DFT results

La3ScAg4 (#229) by PBE → formation energy -0.22 eV per atom
NaCuBr2 (#166) by PBEsol → calculated band gap 1.19 eV